We ran HSEsol on Tl2GeO3 [C2/c] and found that its calculated least direct gap is 2.38 eV, its calculated band gap with spin-orbit coupling is 2.28 eV, its density is 7.69 g/cm³ and its energy above competing phases is 27 meV/atom.
We ran HSE06 on Mo2KO4 [C2/c, no. 15] and found that its calculated least direct gap is 0.95 eV.